Within ωB97M-V//ωB97X-D3(BJ), gaseous MnCp(CO)(OH2) (name: aqua(carbonyl)(cyclopentadienyl)manganese) (remark: a ground state's spin is unsure) is found to have a ground-state spin multiplicity of 5.